Simulation summary

Au2AgIn2Sn [P-4m2, No. 115], -2.25% biaxial (001) strain at constant perpendicular cell length; r²SCAN; computed E_gap 0.00 eV
V2MoN3 [R32, No. 155]; HSE12s; bulk modulus B_0 408 GPa